First-principles data

DFT (PBEsol) gives the (110) facet of rutile magnesium difluoride (#136) (film thickness 9.8 Å) an average nearest-neighbour interatomic distance of 1.952 Å, a distance between the top and bottom atomic planes of the slab of 9.118 Å and a shortest interatomic contact of 1.904 Å.
DFT (PBEsol) predicts that the (010) facet of orthorhombic Al2N3Ti (#59) (film thickness 4.1 Å) has an average nearest-neighbour interatomic distance of 2.020 Å, a distance between the top and bottom atomic planes of the slab of 2.131 Å and a shortest interatomic contact of 2.009 Å.
DFT (PBEsol) gives the (10-10) facet of 2H-indium monoarsenide (film thickness 14.9 Å) an average nearest-neighbour interatomic distance of 2.609 Å, a distance between the top and bottom atomic planes of the slab of 12.99 Å and a shortest interatomic contact of 2.548 Å.
DFT (PBEsol) gives the (010) facet of orthorhombic ordered Mo0.75W0.25Si2 (#71) (film thickness 11.7 Å) an average nearest-neighbour interatomic distance of 2.542 Å, a distance between the top and bottom atomic planes of the slab of 10.21 Å and a shortest interatomic contact of 2.493 Å.